Crystal & Space group & System & Theory & ΔEf [eV] \\
\hline
AgNCO & Cmcm & neutral N-on-C antisite, 32-atom cell, from the pure elements & r2SCAN+D3(BJ)-ATM & 1.4 \\
Ca2TiO4 & Fddd & neutral Ti-on-Ca antisite, 28-atom cell, from the pure elements & MACE-MPA-0 (machine-learned potential) & 2.0 \\